Calculated properties

We ran r²SCAN on ZrMo (Pm-3m) (on the lattice of TiMo) (remark: doubtful) and found that its ρ(300 K) is 18.9 μΩ·cm.
When L12 Pt$_{3}$In (Pm-3m, no. 221) (biaxial ε$_{∥}$ = -1.5%, (001) plane) is calculated with GGA-PBEsol, the ρ(300 K) is 19.6 μΩ·cm.